* ordered Cd₀.₅Hg₀.₅Te (P6̄m2), under 0.5 GPa pressure: DFT (PBE) (remark: doubtful) density of states N(E) averaged over approximately E_F ± 0.2 eV 0.244 states/eV per atom
* SnP₅, atomically thin sheet: DFT-LDA work function Φ 5.05 eV